Compound	Symmetry	Case	Functional	Result
CrF5	Pbcm	-	r2SCAN+rVV10	largest local magnetic moment (spin contribution) 0.880 Bohr magnetons
YbAuIn2	Cmcm	(001) surface, 11.3 Å film	DFT (r2SCAN)	WF 4.16 eV
ordered Cs0.5K0.5NaTe	P-3m1	-	sX-LDA	computed min. direct gap 2.159 eV
Y2CuTe	Cmcm	(001) surface, 8.7 Å film	WC	WF 2.85 eV